{"formula": "Cr4Al11", "sg": "P-1", "case": "at 8 GPa", "xc": "r2SCAN", "remark": "doubtful: the cells may differ in a second way, such as a distortion that only some of them made, so their differences needn't come from the stated change", "net spin moment [μB per atom]": 0.07}
{"formula": "InTlF6", "sg": "R-3, rhombohedral", "xc": "r2SCAN", "volume [Å^3/atom]": 15.0}
{"formula": "Rb3MnO4", "sg": "I-42m, tetragonal", "case": "at 2 GPa", "xc": "HSE06", "net spin moment [μB per atom]": 0.25}
{"formula": "Nb2MoAl", "sg": "Fm-3m, cubic", "xc": "HSE06", "volume [Å^3/atom]": 16.6}
{"formula": "Zn3SiSe2F6", "sg": "P-3m1, trigonal", "xc": "HSE06+D3", "theoretical direct gap E_g,dir [eV]": 4.290}
{"formula": "Na3LuCl6", "sg": "R-3, rhombohedral", "xc": "PBEsol", "elastic-constant Debye temperature T_D [K]": 206.9}
{"formula": "SnCd4S3Se2", "sg": "R3m, rhombohedral", "xc": "PBEsol", "electron band mass [m_e]": 0.17}
{"formula": "TiZnAl", "sg": "P6_3/mmc, hexagonal", "xc": "MACE-MPA-0 (machine-learned potential)", "E_form [eV per atom]": -0.31}
{"formula": "Sc5SbBi4", "sg": "I4/m, tetragonal", "xc": "MACE-MPA-0 (machine-learned potential)", "lowest zone-centre optic mode frequency (negative when imaginary) [cm-1]": 48.33}
{"formula": "silica", "sg": "I4_1/amd, tetragonal", "case": "optimized from the anatase prototype", "xc": "optB86b-vdW", "remark": "doubtful: it includes the strain energy of another functional's geometry", "energy relative to the I41/amd phase [meV per atom]": 75.48}
{"formula": "cadmium pyrotantalate", "sg": "C2/m, monoclinic", "xc": "HSE06", "theoretical direct gap E_g,dir [eV]": 5.024}
{"formula": "ZrPd2Al", "sg": "P63/mmc", "xc": "PET-OMAD-S (machine-learned potential)", "volume [Å^3/atom]": 16.7}
{"formula": "MgAl2Se2Te2", "sg": "C2, monoclinic", "xc": "PET-MAD-S 1.6 (machine-learned potential)", "E_form [eV per atom]": -0.94}
{"formula": "Ba2Pd3", "sg": "R-3m", "xc": "r2SCAN", "mean density of states in a window of roughly ±0.2 eV centred on E_F [states/eV per atom]": 0.139}
{"formula": "HfTiRuNi", "sg": "P4mm, tetragonal", "xc": "PBEsol", "E_form [eV per atom]": -0.55}
{"formula": "Ta7Co6", "sg": "R-3m", "case": "+2% uniaxial strain along [0001]", "xc": "PBEsol", "theoretical band gap [eV]": 0.00}